VCa2O4 (No. 64) by r²SCAN+U+rVV10 -> density ρ 3.94 g/cm^3, ΔE vs. competing phases 12 meV per atom
Cu2LiO2 (No. 62) by r²SCAN -> density ρ 5.51 g/cm^3, ΔE vs. competing phases -19 meV per atom, cohesion energy 4.11 eV/atom
RbPbF3 (Pnma) by PBE -> density ρ 5.32 g/cm^3, ΔE vs. competing phases -22 meV per atom, cohesion energy 3.94 eV/atom
Cu6CoO8 (Fm-3m) by r²SCAN -> net magnetization 0.02 Bohr magnetons per atom
CsKSr2Cl6 (Immm) by Slack's formula on r²SCAN+rVV10's elastic constants -> Slack-model lattice thermal conductivity κ_L at 300 K 0.4 W/(m K)
Li2Mg(CO3)2 (R-3) by HSE06 -> net magnetization 0.00 Bohr magnetons per atom
V3H5 (P-3m1), no spin by r²SCAN -> density ρ 4.92 g/cm^3, cohesion energy 3.40 eV/atom, DOS at the Fermi level 0.47 per eV per atom
FeW5B4 (No. 83) by PBE -> bulk elastic modulus 322 GPa
La2ScMoO6 (P21/c) by r²SCAN -> net magnetization 0.00 Bohr magnetons per atom
NaH2F3 (No. 2) by r²SCAN+rVV10 -> formation enthalpy -2.17 eV/atom; vs experiment: NaH2F3 (phase not stated): formation enthalpy = -295.2 kcal/mol (single crystal, 298 K)
MnBr3 (R3), transition: Curie by PBE force theorem -> paramagnetic Curie temperature θ_p (force theorem) -25 K
Pt2NiK2S4 (No. 69) by r²SCAN -> r2SCAN electronic dielectric constant 6.31
TaRbSe3 (No. 36) by r²SCAN+rVV10 -> density ρ 5.88 g/cm^3, ΔE vs. competing phases -17 meV per atom, cohesion energy 4.58 eV/atom
LiNbO3-type FeScO3 (R3c) by r²SCAN+U with spin-orbit coupling -> magnetic canting angle θ 0.47 degrees, net canted moment per magnetic ion 0.041 Bohr magnetons
Rb2As3 (No. 69) by HSEsol -> net magnetization 0.00 Bohr magnetons per atom
Rh4Zr4Si7 (No. 139) by r²SCAN -> computed band gap 0.00 eV
Sn3Pd5 (No. 193) by r²SCAN -> net magnetization 0.00 Bohr magnetons per atom
NiCuTlF6 (No. 216) by r²SCAN+U -> net magnetization 0.00 Bohr magnetons per atom
Li6Pt3Sn (R3m) by r²SCAN -> net magnetization 0.00 Bohr magnetons per atom
Os3UPa4 (No. 229) by r²SCAN -> formation enthalpy -0.13 eV/atom
Rb2FeSO4F2 (No. 11) by r²SCAN+U -> mean atomic volume 16.5 Å³/atom
MgTiTeCl3 (P3m1) by r²SCAN+U+rVV10 -> mean atomic volume 24.3 Å³/atom
Rb2PtAs2 (Cmcm) by HSE06 -> computed band gap 1.63 eV
TaAgCl7 (No. 2) by r²SCAN+rVV10 -> formation enthalpy -1.24 eV/atom